Simulation summary

PET-OMAD-S (machine-learned potential) gives ZrGeSi$_4$N$_8$ (C2/m) (remark: doubtful: the cell and its end members may not have kept one structure) a mixing energy relative to GeSi$_2$N$_4$ and ZrSi$_2$N$_4$ in the Imma structure of 36.30 meV atom⁻¹.